* α-cristobalite SiO2(101) surface with 4.9 single silanol groups per nm², band of the torsion of OH bonded to Si (one mode per cell) at the reacting site before the step Hf-O-H* + SiH(NMe2)3 → Hf-O-SiH(NMe2)2* + HNMe2 (earlier: HfCl4 binds at O-H and loses Cl as HCl, then H2O replaces the grafted group's Cl with OH, releasing HCl (three times)), cell area 1.6 nm²: PBEsol (remark: not checked against measurements) absolute IR intensity A per cell (E-field perpendicular to the surface) 4.4 km/mol